Mg2Ag7 (Cmcm) by r2SCAN -> permittivity at 633 nm (ε1) -20, permittivity at 633 nm (ε2) 4.6
Bi2ZnRb4 (R-3m, No. 166) by HSE06 -> computed band gap 0.96 eV